First-principles data

Calculations on tetragonal LiThNS (space group No. 129) with DFT (r2SCAN) yield an electron occupation of the 6d subshell per thorium atom of 1.9, a Th 6d-band center vs. VBM (occupied states) of -2.92 eV, an electron occupation of the 5f subshell per thorium atom of 0.7, a Th 5f-band center vs. VBM (occupied states) of -1.33 eV, an electron occupation of the 2p subshell per nitrogen atom of 3.8 and a N 2p-band center vs. VBM (occupied states) of -1.62 eV.
Calculations on Bi2Co2O7 (space group Fd-3m) with r²SCAN+U yield a volume dependence of the magnetic moment, ∂ln m/∂ln V of 0.60 and a bulk modulus (K) of 200 GPa.
With r²SCAN+rVV10, we obtain for tetragonal TlTe (space group No. 140) a ratio of absorption cross-section to particle volume for a small sphere suspended in water at wavelengths of 400 to 700 nm of 13 μm²/μm³ and a ratio of absorption cross-section to particle volume for a small sphere suspended in water at wavelengths of 700 to 1350 nm of 4.7 μm²/μm³.
With r²SCAN + spin-orbit coupling, we obtain for rhombohedral K<sub>7</sub>SrBi<sub>2</sub>B<sub>15</sub>O<sub>30</sub> (space group No. 155) a hole-band spin splitting of 0.00 meV, a CB spin splitting of 0.00 meV and a conduction-band spin-splitting coefficient α of 0.07 eV Å.
Calculations on monoclinic Mg<sub>3</sub>Zr<sub>2</sub>TiN<sub>6</sub> (space group No. 12) with DFT (r2SCAN) yield an average atomic basin volume of magnesium from Bader analysis of 4.8 Å³, an average atomic basin volume of zirconium from Bader analysis of 10.2 Å³, an average atomic basin volume of titanium from Bader analysis of 7.6 Å³ and an average atomic basin volume of nitrogen from Bader analysis of 14.8 Å³.
With r²SCAN+rVV10, we obtain for cubic Cs<sub>2</sub>NaSmI<sub>6</sub> (space group No. 225) an electron occupation of the 5p subshell per cesium atom of 6.0, a Cs 5p-band center vs. VBM (occupied states) of -7.51 eV, an electron occupation of the 5d subshell per samarium atom of 1.9, an electron occupation of the 5p subshell per iodine atom of 5.5 and an I 5p-band center vs. VBM (occupied states) of -1.17 eV.
With DFT (r2SCAN), we obtain for ZrTaB3 (space group Cmcm) a magnitude of C<sub>Q</sub>(Ta) of 1015 MHz and a highest Ta NQR frequency of 214 MHz.
With r²SCAN+rVV10 shifted to the HSE06 gap, we obtain for orthorhombic Tl<sub>2</sub>CaCl<sub>3</sub>F (space group No. 71) a long-wavelength index of refraction of 1.90, an ion-clamped dielectric constant of 3.62, an index of refraction at 589 nm of 1.96, an optical birefringence (λ → ∞) of 0.024, a birefringence value (Δn) at λ = 589 nm of 0.019 and an Abbe number V<sub>d</sub> of 23.
Calculations on orthorhombic LaAgAu<sub>2</sub> (space group No. 59) with DFT (r2SCAN) yield an average Bader charge of La of 1.69 e, an average Bader charge of Ag of -0.09 e and an average Bader charge of Au of -0.80 e.
With r²SCAN+rVV10, we obtain for tetragonal TaOF<sub>3</sub> (space group No. 136) an effective mass of electrons of 0.98 mₑ.
Calculations on SnGeAsP (space group P3m1) with r²SCAN+rVV10 yield a ρλ figure of merit along the worst transport axis of 915 ×10⁻¹⁶ Ω m².
With r²SCAN+rVV10, we obtain for RhGeTe4 (space group Cmc21) an EFG V<sub>zz</sub> (Rh) of 0.82 ×10²¹ V/m², a Rh-site field-gradient asymmetry parameter of 0.86, an EFG V<sub>zz</sub> (Ge) of -13.2 ×10²¹ V/m², a Ge-site field-gradient asymmetry parameter of 0.27, a magnitude of C<sub>Q</sub>(Ge) of 62.6 MHz and a highest Ge NQR frequency of 10.4 MHz.
With r²SCAN+U, we obtain for monoclinic Co<sub>2</sub>CrO<sub>5</sub> (space group No. 15) a C44 of 136 GPa, a C55 of 156 GPa, a C66 of 146 GPa, a C15 of 67.4 GPa, a C25 of -7.7 GPa and a C35 of -21.3 GPa.
Calculations on tetragonal Fe<sub>2</sub>PtCu (space group No. 139) with DFT (r2SCAN) yield an average atomic basin volume of iron from Bader analysis of 10.8 Å³, an average atomic basin volume of platinum from Bader analysis of 18.7 Å³ and an average atomic basin volume of copper from Bader analysis of 11.3 Å³.
Calculations on monoclinic C<sub>4</sub>H<sub>8</sub>Br<sub>2</sub>N<sub>4</sub> (space group No. 14) with r²SCAN + spin-orbit coupling yield a hole-band spin splitting of 0.00 meV, a valence-band spin-splitting coefficient α of 0.00 eV Å, a CB spin splitting of 0.00 meV and a conduction-band spin-splitting coefficient α of 0.00 eV Å.
With DFT (r2SCAN), we obtain for monoclinic Ba<sub>4</sub>Pd<sub>2</sub>Zn<sub>3</sub> (space group No. 12) a d<sub>NN</sub>(Pd–Zn) of 2.62 Å, a d<sub>NN</sub>(Ba–Pd) of 3.13 Å and a d<sub>NN</sub>(Ba–Zn) of 3.34 Å.